Simulation summary

compound; space group; case; functional; vacuum work function [eV]
trigonal AlLaSi2; P-3m1; (01-13) surface; r2SCAN meta-GGA; 3.95
monoclinic Hf6C5; C2/m; (131) surface; r2SCAN meta-GGA; 3.54
hexagonal AuCs2; P63/mmc; (11-28) surface; r2SCAN+rVV10; 1.96
rhombohedral Sr2P; R-3m; (10-17) surface; r2SCAN meta-GGA; 2.51
trigonal Tc3ReO; P-3m1; (0001) surface; r2SCAN meta-GGA; 7.27
cubic ZnOsNi6; Fm-3m; (110) surface; r2SCAN meta-GGA; 4.55
hexagonal Zr2BN; P63/mmc; (10-18) surface; r2SCAN meta-GGA; 3.30
orthorhombic Sm2GeSb; Cmcm; (101) surface; r2SCAN meta-GGA; 3.67
rhombohedral Mo2W2C3O2; R-3m; (10-14) surface; r2SCAN meta-GGA; 5.54
orthorhombic Cr3O5; Cmcm; (100) surface; r2SCAN+rVV10; 4.71
kappa-Co3AlC; Pm-3m; (111) surface; r2SCAN meta-GGA; 4.98
LaZr2CN2; P-3m1; (01-12) surface; r2SCAN meta-GGA; 2.24
hexagonal Cu11RhCa12As12; P-62m; (10-10) surface; r2SCAN meta-GGA; 4.00
hexagonal Pt2Fe3La; P6/mmm; (30-31) surface; r2SCAN meta-GGA; 3.58
cubic Ni2CuO4; Fd-3m; (310) surface; r2SCAN meta-GGA; 5.73
hexagonal Nb4SiC3; P63/mmc; (10-12) surface; r2SCAN meta-GGA; 3.60